Crystal & Symmetry & Method & Average Sb-site bond length (3 nearest neighbors) [angstrom] \\
\hline
ordered Ba$_{0.5}$Sr$_{0.5}$Ge$_2$Sb$_2$ & P2/m, monoclinic & r2SCAN+rVV10 & 2.786 \\
ScSb$_2$S$_4$Br & C2/m, monoclinic & HSE & 2.554 \\